Relaxed structures from a DFT study of N on O's site next to Ti on Mg's site in MgO (Fm-3m)

They can include metastable forms, forms that only their symmetry keeps from distorting, and reference structures, such as a clean host or a free molecule. Many lattices were held, and may come from another functional. Learned potentials proposed many of the starting structures, and made any amorphous part.

A supercell with the defect (79 Mg, 1 N, 79 O and 1 Ti atoms, net moment 1 μB), relaxed in HSE06:
160
Lattice="4.2038 8.4076 -8.4076 8.4076 8.4076 4.2038 8.4076 -8.4076 4.2038" pbc="T T T"
Mg 4.202 6.307 -6.305
O 6.305 6.296 -6.291
Mg 6.305 8.389 -6.293
O 8.43 8.409 -6.283
Mg 8.42 10.506 -6.293
O 8.407 2.102 -4.205
Mg 10.497 2.103 -4.205
O 12.588 2.124 -4.204
Mg 4.206 4.204 -4.207
O 6.306 4.201 -4.202
Mg 8.406 4.205 -4.204
O 10.506 4.205 -4.204
Mg 12.598 4.211 -4.204
O 4.201 6.304 -4.2
Mg 6.305 6.303 -4.201
O 8.409 6.305 -4.2
Mg 10.508 6.307 -4.203
O 6.304 8.409 -4.201
Mg 8.412 8.406 -4.2
O 10.516 8.407 -4.197
Mg 12.613 8.408 -4.202
O 8.409 10.511 -4.199
Mg 10.513 10.51 -4.201
O 10.507 12.609 -4.204
O 12.596 14.703 -4.204
Mg 12.598 16.797 -4.205
O 8.408 0 -2.102
Mg 10.505 -0.001 -2.098
O 12.589 0.001 -2.081
O 2.102 2.124 -2.127
Mg 4.216 2.099 -2.114
O 6.311 2.103 -2.103
Mg 8.408 2.102 -2.102
O 10.505 2.103 -2.101
Mg 12.598 2.098 -2.09
O 14.713 2.124 -2.079
O 4.204 4.203 -2.102
Mg 6.308 4.204 -2.103
O 8.408 4.204 -2.102
Mg 10.507 4.204 -2.101
O 12.612 4.203 -2.103
Mg 14.713 4.211 -2.089
O 6.304 6.305 -2.102
Mg 8.408 6.305 -2.102
O 10.511 6.305 -2.102
Mg 12.611 6.305 -2.1
O 14.715 6.301 -2.107
Mg 6.304 8.407 -2.102
O 8.408 8.408 -2.102
Mg 10.511 8.407 -2.102
O 12.615 8.406 -2.103
Mg 14.715 8.408 -2.103
Mg 8.408 10.51 -2.102
O 10.511 10.509 -2.103
Mg 12.614 10.511 -2.104
O 14.715 10.51 -2.104
Mg 10.51 12.613 -2.104
O 12.61 12.611 -2.101
Mg 14.714 12.615 -2.104
Mg 6.309 -2.105 0
O 8.408 -2.103 0.001
Mg 10.508 -2.101 -0.002
Mg 4.217 -0.019 0
O 6.309 0.001 0.001
Mg 8.407 -0.001 0.002
O 10.503 -0.001 0.007
Mg 12.606 -0.001 0.003
N 2.102 0.082 -0.002
Ti 2.101 1.973 0
O 4.228 2.124 0
Mg 6.318 2.103 0.001
O 8.408 2.102 0.001
Mg 10.506 2.102 0.004
O 12.609 2.103 0.004
Mg 14.712 2.102 0.012
Mg 4.217 4.211 0
O 6.309 4.206 -0.001
Mg 8.409 4.205 0
O 10.509 4.201 -0.003
Mg 12.61 4.204 0.002
O 14.714 4.205 0.003
Mg 16.816 4.203 0.002
Mg 6.308 6.307 -0.002
O 8.407 6.305 -0.005
Mg 10.51 6.303 -0.003
O 12.614 6.304 -0.005
Mg 14.715 6.307 0.001
O 16.815 6.305 -0.002
Mg 18.914 6.303 -0.001
Mg 8.404 8.407 -0.004
O 10.511 8.409 -0.004
Mg 12.617 8.407 -0.003
O 14.72 8.407 -0.007
Mg 16.816 8.407 -0.002
O 18.914 8.409 -0.001
Mg 10.51 10.511 -0.013
O 12.614 10.511 -0.005
Mg 14.716 10.51 -0.004
O 10.509 12.613 -0.004
O 4.205 -4.204 2.103
Mg 6.303 -4.203 2.1
O 8.408 -4.205 2.102
Mg 10.509 -4.196 2.088
Mg 4.205 -2.101 2.103
O 6.31 -2.104 2.105
Mg 8.406 -2.102 2.101
O 10.508 -2.107 2.107
Mg 12.612 -2.102 2.1
Mg 6.309 -0.001 2.107
O 8.408 -0.001 2.105
Mg 10.507 0.001 2.103
O 12.608 -0.001 2.102
O 6.311 2.103 2.104
Mg 8.409 2.104 2.105
O 10.508 2.103 2.104
Mg 12.608 2.104 2.103
O 14.712 2.102 2.102
O 4.204 4.203 2.102
Mg 6.308 4.204 2.103
O 8.407 4.204 2.1
Mg 10.509 4.207 2.104
O 12.613 4.204 2.101
Mg 14.713 4.205 2.103
O 16.815 4.204 2.102
O 6.302 6.304 2.099
Mg 8.406 6.307 2.1
O 10.51 6.295 2.086
Mg 12.613 6.307 2.1
O 14.718 6.304 2.101
Mg 16.815 6.305 2.102
O 18.913 6.305 2.102
O 8.386 8.409 2.079
Mg 10.51 8.389 2.089
O 12.634 8.408 2.079
Mg 14.717 8.407 2.098
O 10.509 -4.239 4.204
O 8.412 -2.107 4.205
Mg 10.51 -2.098 4.204
O 12.607 -2.106 4.202
O 10.51 -0.001 4.204
Mg 12.61 0.001 4.202
O 14.706 -0.001 4.197
O 8.41 2.103 4.205
Mg 10.51 2.106 4.204
O 12.61 2.103 4.202
Mg 14.709 2.102 4.2
O 16.814 2.103 4.199
Mg 8.41 4.207 4.204
O 10.509 4.208 4.204
Mg 12.609 4.208 4.203
O 14.716 4.201 4.203
Mg 16.814 4.203 4.201
Mg 10.509 6.333 4.203
O 12.627 6.295 4.204
Mg 12.613 -2.102 6.306
O 12.611 -0.001 6.302
Mg 14.71 -0.001 6.3
Mg 12.61 2.104 6.303
O 14.709 2.104 6.303
Mg 16.803 2.099 6.292
